We ran RPBE on CdAl2SiO6 (space group P-6m2) (remark: doubtful: it includes the strain energy of another functional's geometry) and found that its energy of formation is -1.7 eV/atom. We ran PET-OMat-S (machine-learned potential) on Co4HfZrSi4 (space group Cmmm) and found that its shear modulus (Hill average) is 98.74 GPa, its Young's modulus (Hill average) is 250.4 GPa, its Poisson's ratio (Hill average) is 0.268, its longitudinal speed of sound in a polycrystal is 6.391 km/s, its transverse speed of sound in a polycrystal is 3.599 km/s and its elastic Debye temperature is 501.2 K.